formula, space group, system, method, remark, γ_surf [J m-2]
(110)-oriented RbPS3 surface, "Immm, No. 71", 16.1 Å film, HSE06, -, 0.1
(010)-oriented Fe2AgS3 surface, "P21/c, No. 14", 9.2 Å film, HSE06, doubtful: it includes the strain energy of another functional's geometry, 0.0
(10-10)-oriented Mn2ZnC surface, "P63/mmc, No. 194", 7.3 Å film, HSE06, doubtful: it includes the strain energy of another functional's geometry, 1.6
La5RuTe4, I4/m, "(001) surface, 12.8 Å film", r²SCAN+SOC, doubtful: it includes the strain energy of another functional's geometry, 0.5
Ca5Zn4Ge, P4/mmm, "(110) surface, 7.6 Å film", LDA, doubtful: it includes the strain energy of another functional's geometry, 1.0
(101)-oriented ScTi4Rh5 surface, "P4/mmm, No. 123", 11.7 Å film, HSE06, doubtful: it includes the strain energy of another functional's geometry, 2.1
(001)-oriented TiCo surface, "Cmcm, No. 63", 7.9 Å film, PBEsol, -, 2.5
KInS, Cmcm, "(001) surface, 12.0 Å film", r²SCAN+rVV10, -, 0.3